Calculated properties

magnesium monoxide, Ti-vacancy pair (Ti(Mg)–V(O)), charge 0, spin 1, about C4v symmetry, nucleus: O with 5 Mg at 2.08 to 2.10 Å and 1 Ti at 2.27 Å, 2.27 Å from the atom with the most spin; DD-PBE0 on HSE06 geometries; isotropic ¹⁷O HFCC: 0.45 MHz; axial component of the ¹⁷O hyperfine tensor, (A∥ − A_iso)/2: 0.73 MHz; nuclear quadrupole coupling constant of ¹⁷O: -0.36 MHz; Voronoi spin population of the atom: 0.032 electrons